DFT results

NbMoCo₆ (space group P-6m2, no. 187) by r²SCAN -> near-Fermi-level density of states (DOS, window half-width ≈ 0.2 eV) 0.944 states/eV per atom
TaVN₂ (space group P-6m2, no. 187), cell parameters taken from TaNbN₂ by GGA-PBEsol (remark: doubtful) -> near-Fermi-level density of states (DOS, window half-width ≈ 0.2 eV) 0.088 states/eV per atom
Au3In2Sn (space group C2/m) by GGA-PBEsol -> near-Fermi-level density of states (DOS, window half-width ≈ 0.2 eV) 0.286 states/eV per atom
L12 Ni3Ge (space group Pm-3m) by r²SCAN (remark: doubtful) -> near-Fermi-level density of states (DOS, window half-width ≈ 0.2 eV) 0.482 states/eV per atom
TaVC₂ (space group P-6m2, no. 187) by SCAN -> near-Fermi-level density of states (DOS, window half-width ≈ 0.2 eV) 0.545 states/eV per atom, mean Fermi speed 4.653 10⁵ m/s
SrPd2Ge2 (space group I4/mmm) by r²SCAN -> near-Fermi-level density of states (DOS, window half-width ≈ 0.2 eV) 0.516 states/eV per atom
Cu2NiSn (space group Pm) by rSCAN -> near-Fermi-level density of states (DOS, window half-width ≈ 0.2 eV) 0.435 states/eV per atom
VNbSiN (space group R3m), at 4.5 GPa by GGA-PBEsol -> near-Fermi-level density of states (DOS, window half-width ≈ 0.2 eV) 0.902 states/eV per atom, mean Fermi speed 3.119 10⁵ m/s
alpha′-Ag3In (space group Pm-3m) by GGA-PBEsol (remark: doubtful) -> near-Fermi-level density of states (DOS, window half-width ≈ 0.2 eV) 0.296 states/eV per atom
LiAg₇ (space group Fm-3m, no. 225) by LDA -> near-Fermi-level density of states (DOS, window half-width ≈ 0.2 eV) 0.276 states/eV per atom
Mo3Zr2N5 (space group R-3m) by revPBE -> near-Fermi-level density of states (DOS, window half-width ≈ 0.2 eV) 0.488 states/eV per atom
InGaSe₂Te (space group R3m, no. 160), at 1 GPa by PBE+rVV10L -> near-Fermi-level density of states (DOS, window half-width ≈ 0.2 eV) 0.265 states/eV per atom
MoWO₅ (space group I4mm, no. 107), at 5 GPa by GGA-PBE -> near-Fermi-level density of states (DOS, window half-width ≈ 0.2 eV) 0.397 states/eV per atom
PtCu₄ (space group R-3m, no. 166), +1.5% biaxial strain parallel to (0001), zero out-of-plane strain by WC -> near-Fermi-level density of states (DOS, window half-width ≈ 0.2 eV) 0.338 states/eV per atom, strain energy per atom 7.900 meV/atom, mean in-plane stress σ_∥ (positive = tensile) 6.321 GPa
MnS (space group P6₃/mmc, no. 194), at 10 GPa by GGA-PBE -> near-Fermi-level density of states (DOS, window half-width ≈ 0.2 eV) 0.432 states/eV per atom, largest local spin magnetic moment μ_spin 2.188 μ_B; vs experimental value: MnS (α, Fm-3m) at ambient pressure: ordered moment = 5 μB (for Mn, 4.2 K)
VPd3 (space group Pm-3m) by RPBE (remark: not the ground state) -> near-Fermi-level density of states (DOS, window half-width ≈ 0.2 eV) 1.270 states/eV per atom, mean Fermi speed 2.216 10⁵ m/s, spin polarization near the Fermi level 84.76 %, largest local spin magnetic moment μ_spin 1.437 μ_B
WN (space group P6₃mc, no. 186) by r²SCAN -> near-Fermi-level density of states (DOS, window half-width ≈ 0.2 eV) 0.655 states/eV per atom
MoSeTe, freestanding sheet, in-plane ε_xx = ε_yy = +4.5% by GGA-PBE (remark: doubtful) -> near-Fermi-level density of states (DOS, window half-width ≈ 0.2 eV) 0.283 states/eV per atom
hexagonal PtPb, -1% equibiaxial strain in (10-10) by GGA-PBEsol -> near-Fermi-level density of states (DOS, window half-width ≈ 0.2 eV) 0.468 states/eV per atom, mean Fermi speed 8.211 10⁵ m/s, strain energy per atom 2.501 meV/atom, mean in-plane stress σ_∥ (positive = tensile) -1.710 GPa
HfV₂Si₆ (space group C222, no. 21) by LAK -> near-Fermi-level density of states (DOS, window half-width ≈ 0.2 eV) 0.275 states/eV per atom
Hf₄C₃N (space group Pm-3m, no. 221), +2.4% equibiaxial strain in (001) by revTPSS -> near-Fermi-level density of states (DOS, window half-width ≈ 0.2 eV) 0.182 states/eV per atom
AgPtCu (space group P3m1, no. 156) by revPBE -> near-Fermi-level density of states (DOS, window half-width ≈ 0.2 eV) 0.360 states/eV per atom, mean Fermi speed 8.505 10⁵ m/s
ordered Hf₀.₇₅Zr₀.₂₅N (space group Imm2, no. 44) by GGA-PBEsol -> near-Fermi-level density of states (DOS, window half-width ≈ 0.2 eV) 0.246 states/eV per atom
CuBSi (space group P63/mmc) by LDA -> near-Fermi-level density of states (DOS, window half-width ≈ 0.2 eV) 0.158 states/eV per atom